DFT results

With HSE06+D3, we obtain for orthorhombic AgNCO in Cmcm (at 2 GPa) (remark: doubtful: it relaxed to a cell whose proportions differ from the given one's by over 8%) a calculated minimum direct band gap of 3.546 eV.